Formula  Space group  System  Functional  Remark  Result
Mg monomer at a close-packed step on Ta(110)  -  -  transition-state theory on r2SCAN+rVV10 with PBEsol's prefactor  this method missed its lab check on barriers; the slab's magnetism may be an artefact  jump rate per path over the step edge to the lower terrace at 25 °C 230 s⁻¹; jump rate per path over the step edge to the lower terrace at 100 °C 25000 s⁻¹; jump rate per path over the step edge to the lower terrace at 250 °C 5e+06 s⁻¹; jump rate per path over the step edge to the lower terrace at 400 °C 9.4e+07 s⁻¹
the reaction NiCl2* → NiCl* + Cl* on Ni-terminated δ-Ni2Si(100) (axes b < a < c) precovered with 11.5 H per nm²  -  1.05 nm² cell  harmonic transition-state theory on r2SCAN+rVV10//rev-vdW-DF2  the same calculation in rev-vdW-DF2 missed its lab check on clean surfaces' barriers  log10 of the forward rate constant in s⁻¹ at 200 °C 8.8; log10 of the forward rate constant in s⁻¹ at 300 °C 9.6; log10 of the forward rate constant in s⁻¹ at 400 °C 10.1; base-10 logarithm of the reaction probability per incident gas molecule at 300 °C, if not blocked by the layer 0.0
gaseous SiMeI3  -  name: triiodo(methyl)silane  G0W0@ωB97X-D3(BJ)//ωB97X-D3(BJ)  -  binding energy of occupied level 7, counted from the highest, with levels of like energy grouped 15.1 eV; binding energy of occupied level 8, counted from the highest, with levels of like energy grouped 16.2 eV
BP  F-43m, No. 216  Tl solute atom at an B lattice site, coherent TB on (111),, twinned by rotation, not reflection, net charge 0  r2SCAN (VASP)  not checked against measurements  segregation energy at the site closest to the fault plane (negative = bound) -0.242 eV; change in the fault energy per 1% of sites (of the B sites, estimated for a dilute random solution) -0.9 mJ/m²
HfO2 on SiO2/Si(001)  -  O atom (bonded to 1 Si at 1.55 Å and 1 Hf at 1.98 Å with an angle of 154°; 2.3 Å from the defect's centre; 0.1 Å into the amorphous SiO2 from the SiO2/HfO2 interface nearest the channel's upper face) at an O vacancy (charge +2; 0.1 Å into the amorphous HfO2 from the SiO2/HfO2 interface nearest the channel's upper face) in a stack  HSE06 hybrid DFT  one small model of the interface; includes a wider rearrangement of the stack; atoms move off their sites  IAO-derived net atomic charge q(O) in the ground state -0.86 e
α-cristobalite SiO2(101) with 4.9 single silanols per nm²  -  C atom (in C7H17HfN2O2; bonded to 2 H, N and C; one of 2 alike) of the adsorbed product of the step O-Hf(NEtMe)3* + HCOOH → O-Hf(NEtMe)2(O2CH)* + HNEtMe (earlier: Hf(NEtMe)4 binds at O-H and loses NEtMe as HNEtMe), coverage 0.61 per nm²  HSE06 ΔSCF on r2SCAN+rVV10 geometries  its lab check passed, but had no case like this; the product may have lower forms  EB(C 1s) (adsorbate-free surface E_vac = 0, calibrated to one experimental line) 290.88 eV
gaseous Ca(O2CH)2  -  name: bis(formato)calcium  binary-encounter-Bethe (BEB) theory on G0W0 levels//ωB97X-D3(BJ)  not checked against measurements  total electron-impact ionization cross section Q_ion(100 eV) 12.6 Å²; total electron-impact ionization cross section Q_ion(200 eV) 10.7 Å²; total electron-impact ionization cross section Q_ion(500 eV) 6.59 Å²; total electron-impact ionization cross section Q_ion(1000 eV) 4.08 Å²
CH3O adsorbed on Mo(110) precovered with 1.1 PhMe per nm²  -  1.75 nm² surface supercell  rev-vdW-DF2  -  Bader charge on the adsorbate (net) -0.64 e; work function change upon adsorption, ΔΦ -0.21 eV; highest-frequency harmonic mode of the adsorbate 3000 1/cm
pristine α-Al2O3(0001)  -  ordered monolayer of the phosphonic acid C7H9O3P (R-PO(OH)2 → RPO3H* + H*, R = benzyl, H* on a surface anion), areal density 2.56 nm⁻², 1-molecule supercell  rev-vdW-DF2  this kind of calculation missed its lab check; protons moved, so the layer isn't quite the equation's product; includes a rearrangement of the surface  d_SAM (top uncoated-surface atom to top adsorbate atom, excl. H) 7.2 angstrom
Ir  Fm-3m, No. 225  (111) cleavage through a layer of substitutional W on Ir sites, W areal density 3.91 nm⁻², i.e. 1 per 4 in-plane primitive cells, uncharged cell, interlayer spacing 2.22 Å at the cut  r2SCAN meta-GGA  not checked against measurements  relaxed cleavage energy (sum over both faces) 5.32 J/m2
AlN with dual cation substitution by Ca (12.5%) and Sn (12.5%) in the layered-hexagonal (h-BN-type) phase, layers held planar  -  0 GPa, Al36Ca6Sn6N48 quasirandom supercell, single configuration  HSE06 on r2SCAN+rVV10 geometries  this method missed its lab check  calculated Eg (counting any defect levels) 2.47 eV
amorphous 3:1:1 indium-gallium-zinc oxide  -  O atom (neighbours In at 2.05 Å (which has 6 O), In at 2.05 Å (6 O), In at 2.11 Å (6 O)), pristine, quenched model 7, 1 eV broadening, energies calibrated against the measured ZnO peak  r2SCAN with a full core hole  such values missed their lab check; a learned potential made the glass  O K-edge onset energy (σ = 0.25 Mb) 531.33 eV; center of mass of the O K-edge XAS spectrum between 528 and 548 eV 538.42 eV; X-ray absorption peak energy Ep (O K edge, 1st of 3 peaks) 532.9 eV; energy of the 2nd of 3 peaks in the O K-edge XANES 535.2 eV; E_peak (O K-edge absorption, peak 3 of 3) 538.2 eV